DFT results

| crystal | space group | case | theory | remark | result | measured |
|---|---|---|---|---|---|---|
| VCrCl6 | - | isolated sheet | GGA-PBE | doubtful: the cell and its end members may not have kept one structure | mixing enthalpy ΔH_mix with respect to CrCl3 and VCl3 in the same 2D structure 13.89 meV per atom | - |
| ordered Sc0.5Ga0.5N | P3m1, No. 156 | (11-20) slab, 6.7 Å thick layer | GGA-PBE | - | mean distance to the closest neighbouring atom 1.956 angstrom; extent of the slab's atomic coordinates along the surface normal 5.320 angstrom; smallest interatomic separation 1.871 angstrom | - |
| AgNiIn | I4mm, No. 107 | (100) slab, 4.7 Å thick layer | GGA-PBEsol | - | WF 4.4 eV | - |
| MgZn5O6 | Cm, No. 8 | - | MACE-MPA-0+D3(BJ) (machine-learned potential) | - | formation enthalpy -1.8 eV atom⁻¹ | - |
| BiSbS2Br2 | Pmn2_1, No. 31 | - | PET-OMat-S+D3(BJ) (machine-learned potential) | - | incompressibility 25 GPa | - |
| ordered In0.5Ga0.5Sb | P3m1, No. 156 | (11-20) slab, 6.8 Å thick layer | SCAN | - | E_vac − E_VBM 5.0 eV | - |
| YScN2 | C2/m | (010) surface, 5.0 Å film | DFT-LDA | doubtful: it includes the strain energy of another functional's geometry | surface energy γ 3.0 J m⁻² | - |
| theta-Al2O3 | - | (100) slab, 17.2 Å thick layer | PBE+D3 | - | CBM depth below vacuum 2.5 eV | Al2O3 (phase not stated): electron affinity 1.92 eV |
| ordered Hf0.75Zr0.25O2 | Pmm2, No. 25 | neutral O vacancy defect (site 5 of 6), 24 atoms per supercell | HSE06@PBE | - | calculated widest band gap in the vicinity of the Fermi level 3.316 eV; calculated gap between the highest occupied and lowest unoccupied levels 2.057 eV | - |
| MgAu2Al | P6_3/mmc, No. 194 | neutral Au on the Al site, supercell size: 32 atoms, reference: pure elements | PET-OMAD-S (machine-learned potential) | - | ΔE_f 0.9 eV | - |
| GeSi3C | Cm, No. 8 | - | GGA-PBEsol | - | unit cell dimension a 18.57 angstrom; cell parameter along the b axis 3.545 angstrom; lattice parameter c 5.097 angstrom; calculated density 3.475 g/cm^3; mean distance to the closest neighbouring atom 2.065 angstrom; lattice parameter β (conventional cell) 105.9 ° | - |
| CsCl-type TiFe | - | (110) slab, 8.2 Å thick layer | r²SCAN | - | average DOS within approximately ±0.2 eV of the Fermi level 0.781 states/eV per atom | - |
| Hf5ZrN6 | C2/m | (100) surface, 6.8 Å film | rev-vdW-DF2 | - | average DOS within approximately ±0.2 eV of the Fermi level 0.347 states/eV per atom | - |
| MnBi | P63/mmc | (10-10) surface, 3.7 Å film | GGA-PBEsol | - | calculated band-gap energy 0.0 eV | bulk MnBi (low-temperature phase, NiAs type, P63/mmc): band gap 0 eV (metallic, no gap) |
| ordered InSe0.5S0.5 | R3m, No. 160 | - | rVV10 | - | harmonic average of the effective mass of holes over crystal directions 0.126 mₑ | - |
| Pt3Au2Ag | Amm2, No. 38 | (010) slab, 5.5 Å thick layer | BLYP | - | average DOS within approximately ±0.2 eV of the Fermi level 0.749 states/eV per atom | - |
| ordered Bi2Se0.5Te2.5 | P2/m, No. 10 | isolated sheet, 2 monolayers | PBE+D3(BJ) | - | CBM depth below vacuum 4.5 eV | - |
| monoclinic ZrO2 | P21/c | (010) surface, 10.4 Å film | HSE | doubtful: the cell's symmetry or starting geometry may have kept it from a lower structure | calculated band-gap energy 3.1 eV | bulk ZrO2 (monoclinic, P21/c): band gap 5.83 eV (direct) |
| Si2N2O | Cmc21 | (110) surface, 9.4 Å film | PBE+D2 | doubtful: it includes the strain energy of another functional's geometry | surface energy γ 2.0 J m⁻² | - |
| Al | - | (001)-oriented slab, thickness ≈ 10 Å, In substituted for the outermost Al | rSCAN | - | calculated band-gap energy 0.0 eV | - |
| HfGeO4 | Cmmm, No. 65 | - | GGA-PBEsol | - | calculated band-gap energy 1.6 eV | - |
| SiSn | P3m1 | As substituting for Sn (next to 3 Si and 1 Sn), 1 in 12 | GGA-PBEsol | - | average DOS within approximately ±0.4 eV of the Fermi level 0.277 states/eV per atom | - |
| GeSi13 | R3m, No. 160 | neutral Si vacancy defect (site 9 of 13), 42 atoms per supercell | HSEsol | doubtful | calculated gap between the highest occupied and lowest unoccupied levels 0.000 eV; net spin magnetization integrated over the cell 0.500 Bohr magnetons; largest on-site spin moment 0.110 Bohr magnetons | - |
| Si2SbAs3O14 | P3, No. 143 | - | GGA-PBEsol | - | calculated band-gap energy 2.1 eV | - |